First-principles data

| formula | case | method | remark | electron affinity [eV] |
|---|---|---|---|---|
| SnGeO2 | free-standing 2D crystal | DFT-LDA | - | 4.13 |
| Ga6TeSe2S3 | free-standing 2D crystal, +1.6% uniaxial strain along the shortest lattice vector, other dimensions fixed | optB88-vdW | doubtful | 4.25 |